Computed values

With r²SCAN+rVV10, we obtain for Tl₃MnBr₅ [C2/c] a highest magnetic moment on any atom of 4.50 μ_B, a μ_0M of 0.00 T and an energy of the lowest non-ferromagnetic order relative to the ferromagnetic state of -10 meV per magnetic atom.
Calculations on RbKMn₂P₂ [P4mm] with DFT-r2SCAN yield a density ρ of 3.43 g/cm3, a decomposition energy ΔE_d (compound minus competing phases) of -2 meV/atom and a cohesive energy (E_coh) of 3.15 eV/atom.
With DFT-PBE, we obtain for Tm₄Ag₉In₃ [Pm-3m] a density ρ of 9.95 g/cm3, a decomposition energy ΔE_d (compound minus competing phases) of 15 meV/atom and a density of states at the Fermi energy of 0.39 per eV per atom.
With DFT-r2SCAN, we obtain for GdIr₃Be₂ [P6/mmm] a magnetization M of 1.2 μ_B/atom.
Calculations on KBiGeS₄ [P2₁/c] with DFT-r2SCAN yield a high-frequency dielectric constant ε_∞ (r2SCAN) of 5.84.
Calculations on La₂Pt₂InH₅ [P4/mbm] with DFT-r2SCAN yield a magnetization M of 0.0 μ_B/atom.
With r²SCAN+U, we obtain for RuVF8 [P2/c] a calculated VBM–CBM gap of 0.3 eV.
Calculations on BaGeWN4 [I-4] with DFT-HSE06 yield a calculated VBM–CBM gap of 3.7 eV.